DFT results

formula & case & theory & remark & QCC C_Q for In-115 [MHz] \\
\hline
amorphous InGaZnO4 & In atom (bonded to 6 O; 3.95 Å from the defect) at an O vacancy holding one H (charge +1; as H on metal; the missing O was bonded to 2 Ga and 1 Zn; nearest metals Ga at 1.8 Å, Zn at 1.8 Å, Ga at 2.9 Å, Zn at 3.8 Å and Ga at 3.9 Å) & LAK on r²SCAN geometries & such values missed their lab check, which had only other elements; a learned potential made the glass & -255 \\